Simulation summary

Formula & Space group & Theory & Calculated density [g cm⁻³] & Energy relative to competing phases [meV/atom] & Crystal binding energy relative to isolated atoms [eV per atom] \\
\hline
Li5BrCl4 & R3m, No. 160 & PBE & 1.99 & 21 & 3.31 \\